Within r²SCAN+rVV10, the HgIn₄Te₃(010) surface in Pmn2₁ (terminated by 2 In over Hg) is found to have a specific surface energy of 0.34 J m⁻². the C₁₀H₁₄N₂O₈P₂Zn₂(101̄) surface in P2₁/c (terminated by H over O (out of HO₂), 2 H, a half layer of H and HO₂, from the bulk band edges) was studied in HSE06, where its conduction band minimum below the vacuum level equals 3.06 eV. the Sr₃AsN(121) surface in Pnma (terminated by Sr (out of 4 Sr) over 3 Sr (out of 4 Sr) and Sr, from the bulk band edges) was studied in r²SCAN+rVV10, where its ionisation energy equals 1.84 eV. Within r²SCAN+rVV10, ZrTiSe4 in C2/m is found to have a layer thickness between outermost atomic planes of 3.13 Å, a single-layer strain on separation from the parent crystal of 0.0 %, a repeat distance per layer in the bulk of 6.13 Å and a minimum interatomic separation between neighbouring layers of 3.64 Å. Within r²SCAN+rVV10, CaRuB in P4/nmm is found to have a mean atomic volume of 21.1 Å3/atom. Within r²SCAN with HSE06 band edges, an oxygen self-interstitial in Bi₂₅GaO₃₉ in P1 (in the growth that favours it most) is found to have a formation energy in the -2 charge state with the Fermi level at the valence band maximum of 3.98 eV. Within DD-RSH-CAM, antisite sulfur on the zinc sublattice in ordered ZnSe₀.₈S₀.₂ in R3m (site 3a at 0 0 0.6) is found to have a (2+/+) defect level above the top of the valence band of 0.19 eV, a (2+/+) defect level below the bottom of the conduction band of 2.89 eV, a (+/0) defect level above the top of the valence band of 0.74 eV, a (+/0) defect level below the bottom of the conduction band of 2.33 eV, a (0/−) defect level above the top of the valence band of 2.07 eV and a (0/−) defect level below the bottom of the conduction band of 1.01 eV. Within r2SCAN, the dilute limit of Sn doping in Rh₂Al₅ in P6₃/mmc (remark: it replaces Al) is found to have a solution energy E_sol at solute saturation of 0.90 eV and a relaxation volume ΔV_rel of 6.2 Å³ per solute atom. the ScMg₂Rh(103) surface in I4/mmm (terminated by Mg over Mg and Mg) was studied in r2SCAN, where its work function Φ equals 3.40 eV. the Mo₂NCl₇(101̄) surface in P1̄ (terminated by a half layer of N over 2 Cl, 2 Cl, MoCl₂, Mo, 2 Cl, Mo, MoCl₂, 2 Cl, 2 Cl, 2 N, 2 Cl, 2 Cl, MoCl₂ and Mo) was studied in r²SCAN+U+rVV10, where its energy of occupied surface states above the valence band maximum equals 0.25 eV and its mean of the two principal surface stresses (tension positive) equals 0.0 N/m. A zinc self-interstitial in calcite-type ZnCO₃ was studied in r²SCAN with HSE06 band edges (remark: further charges may be stable), where its unpaired-spin count for q = +2 equals 0.00, its unpaired-spin count for q = +1 equals 1 and its unpaired-spin count for q = 0 equals 0.00. Within r2SCAN, rock-salt InSe in Fm3̄m is found to have a mean atomic volume of 25.2 Å3/atom. The (010) surface of Ti2GeSi3 in Pmmn (ending in Ti2GeSi3 over Ti2GeSi3) was studied in r2SCAN, where its work function Φ equals 4.49 eV. Within HSE06, a pair made of magnesium substituting for hafnium and an oxygen-site vacancy in monoclinic HfO₂ (remark: the host may rearrange around Mg_Hf–v_O(+2)) is found to have a net spin moment at charge +2 of 0 Bohr magnetons. Cerium substituting for holmium in xenotime-type HoAsO₄ (in the growth that favours it most) was studied in r²SCAN with HSE06 band edges, where its formation energy in the +1 charge state with the Fermi level at the valence band maximum equals -2.91 eV, its formation energy in the 0 charge state with the Fermi level at the valence band maximum equals 0.31 eV, its formation energy in the -1 charge state with the Fermi level at the valence band maximum equals 6.13 eV, its formation energy in the -2 charge state with the Fermi level at the valence band maximum equals 11.12 eV and its formation energy in the -3 charge state with the Fermi level at the valence band maximum equals 17.11 eV. Within r2SCAN, the (0001) surface of CaIr2P2 in P3221 (ending in P over CaIr) is found to have a work function Φ of 4.01 eV. Within r2SCAN, the (101) surface of Ag2CuPS4 in I-4 (ending in half a plane of Ag over S, from the bulk band edges) is found to have an ionisation energy of 5.30 eV. the sillenite Bi₁₂SiO₂₀(310) surface (terminated by Bi (out of Bi₂O₃) over a half layer of O, 3 O, a half layer of O, O, BiO₃ (out of Bi₂O₃) and Bi₂O, from the bulk band edges) was studied in HSE06, where its conduction band minimum below the vacuum level equals 2.14 eV. Within r2SCAN, a substitutionally disordered alloy of Ba₄Nb₀.₇₅Ta₁.₂₅O₉ in P6₃/m is found to have a mean atomic volume of 17.7 Å3/atom. Within r²SCAN with HSE06 band edges, lithium substituting for magnesium in ordered Mg₀.₅Zn₀.₅S in Pmc2₁ is found to have an unpaired-spin count for q = +1 of 0.00, an unpaired-spin count for q = 0 of 1 and an unpaired-spin count for q = -1 of 0.00. Within r2SCAN, the MAB phase Mn₂AlB₂(001) surface (terminated by a half layer of AlB₂ over 2 Mn) is found to have a specific surface energy of 2.68 J m⁻². Within DD-RSH-CAM, cerium substituting for strontium in Sr₃InRhO₆ in R3̄c (remark: further charges may be stable) is found to have a (2+/+) defect level above the top of the valence band of 1.21 eV, a (2+/+) defect level below the bottom of the conduction band of 3.39 eV, a (+/0) defect level above the top of the valence band of 3.64 eV and a (+/0) defect level below the bottom of the conduction band of 0.96 eV. Y₂MnFe in R3m was studied in r²SCAN+rVV10, where its magnetic moment per atom equals 0.14 μB/atom. Within r²SCAN with HSE06 band edges, nitrogen substituting for oxygen in AuSbO₃ in C2/m (site 8j at 0.13 0.19 0.33, in equilibrium with the phases into which the crystal would decompose) (remark: The perfect crystal gains by a distortion that a defect or a carrier set off in another calculation, so it is probably unstable at 0 K, and these numbers are for the undistorted form) is found to have a formation energy ΔEf with the Fermi level at the center of the bandgap of 3.99 eV. Within r²SCAN+rVV10 with HSE06 band edges, antisite cadmium on the mercury sublattice in ordered Mg₀.₂₅Hg₀.₅Cd₀.₂₅Te in I4̄2m (in the growth that favours it most) is found to have a formation energy ΔEf with the Fermi level at the center of the bandgap of -0.02 eV. Within r2SCAN, the (10-1) surface of Sr2GdSbO6 in P21/c (ending in O over O and O) is found to have an energy of occupied surface states above the valence band maximum of 0.39 eV, an unoccupied surface-state position below the conduction band edge of 1.25 eV and a mean of the two principal surface stresses (tension positive) of 1.4 N/m. Within HSE06, fluorine substituting for oxygen in α-Al₂O₃ in R3̄c is found to have a net spin moment at charge +1 of 0 Bohr magnetons and a net spin moment at charge -1 of 0 Bohr magnetons. Cl on O's site in Li2HfO3 in C2/c (site 8f at 0.23 0.42 0.51, in the growth that favours it most) was studied in r²SCAN with HSE06 band edges, where its formation energy in the +1 charge state with the Fermi level at the valence band maximum equals -2.72 eV, its formation energy in the 0 charge state with the Fermi level at the valence band maximum equals 2.80 eV, its formation energy in the -1 charge state with the Fermi level at the valence band maximum equals 8.77 eV and its formation energy in the -2 charge state with the Fermi level at the valence band maximum equals 14.85 eV. Within HSE06, Al on Pb's site in Li8PbO6 in R-3 is found to have a (0/−) defect level above the top of the valence band of 0.93 eV and a (0/−) defect level below the bottom of the conduction band of 3.16 eV. Lanthanum substituting for strontium in Ba₂SrO₃ in Immm was studied in HSE06 (remark: further charges may be stable), where its (+/0) defect level above the top of the valence band equals 3.54 eV and its (+/0) defect level below the bottom of the conduction band equals 0.00 eV. Within HSE06, phosphorus substituting for silicon in Cu₂MgSiTeSe₃ in Cm is found to have a (+/0) defect level above the top of the valence band of 0.94 eV, a (+/0) defect level below the bottom of the conduction band of 0.84 eV, a (0/−) defect level above the top of the valence band of 1.23 eV and a (0/−) defect level below the bottom of the conduction band of 0.55 eV. Within r2SCAN, the Y₂Rh₃Pt(0001) surface in R3̄m (terminated by Y over 3 Rh) is found to have a work function Φ of 2.26 eV.